DFT results

Task: estimate the DFT (r2SCAN) result for NiPdSn₂Ti₂ (#6).
Answer: C46 4.5 GPa

Task: estimate the DFT (r2SCAN) result for Ga₃PdRu₂Sc₃ (#189).
Answer: C11 166 GPa, C12 133 GPa, C13 110 GPa, C33 139 GPa and C44 52.9 GPa

Task: estimate the DFT (r2SCAN) result for Fe5Sn (C2/m).
Answer: C11 299 GPa, C12 55.3 GPa, C13 101 GPa, C22 288 GPa, C23 120 GPa and C33 233 GPa

Q: What does DFT (r2SCAN) give for FeTaTi₃ (#12)?
A: The C11 is 229 GPa, the C12 is 87.4 GPa, the C13 is 108 GPa, the C22 is 218 GPa, the C23 is 93.7 GPa and the C33 is 190 GPa.

Q: What does DFT (r2SCAN) give for CoPt5 (Amm2)?
A: The C11 is 299 GPa, the C12 is 176 GPa, the C13 is 123 GPa, the C22 is 447 GPa, the C23 is 170 GPa and the C33 is 381 GPa.

Task: estimate the DFT (r2SCAN) result for AgO₄PtRh (#74).
Answer: C11 211 GPa, C12 126 GPa, C13 147 GPa, C22 243 GPa, C23 151 GPa and C33 202 GPa

Q: What does DFT (r2SCAN) give for Pt₄Zr₃ (#148)?
A: The C15 is 5.0 GPa.

Q: What does DFT (r2SCAN) give for CaIrP₂Ru (#154)?
A: The C11 is 218 GPa, the C12 is 115 GPa, the C13 is 110 GPa, the C33 is 239 GPa, the C44 is 69.1 GPa and the C14 is 1.3 GPa.